First-principles data

At the HSE06 + spin-orbit coupling level, the ZnO/Mg0.25Cd0.1875Zn0.5625O interface (substrate: Cd0.25Zn0.75O(10−10)) (remark: this method failed a lab check: barrier for holes) shows a barrier height for holes going from ZnO to Mg0.25Cd0.1875Zn0.5625O of 0.143 eV.
At the HSE06 + spin-orbit coupling level, the Ge0.90625Si0.09375/GaSb0.25As0.75 interface (substrate: GaAs(110)) shows a barrier height for holes going from Ge0.90625Si0.09375 to GaSb0.25As0.75 of 0.147 eV, a calculated band gap Eg of Ge0.90625Si0.09375 of 0.745 eV and a calculated band gap Eg of GaSb0.25As0.75 of 0.959 eV.
According to a dielectric-dependent hybrid + spin-orbit coupling, the Sr0.5Pb0.5Hf0.5Sn0.5O3/SrTi0.5Hf0.5O3 interface (substrate: Sr0.5Pb0.5Hf0.5Sn0.5O3(001)) has a barrier height for holes going from Sr0.5Pb0.5Hf0.5Sn0.5O3 to SrTi0.5Hf0.5O3 of 0.661 eV, a calculated band gap Eg of Sr0.5Pb0.5Hf0.5Sn0.5O3 of 4.53 eV and a calculated band gap Eg of SrTi0.5Hf0.5O3 of 4.54 eV.
According to a dielectric-dependent hybrid + spin-orbit coupling, the PbGeO3/NaSbO3 interface (substrate: LaAlO3(001)) has a barrier height for holes going from PbGeO3 to NaSbO3 of 2.00 eV, a calculated band gap Eg of PbGeO3 of 0.870 eV and a calculated band gap Eg of NaSbO3 of 4.08 eV.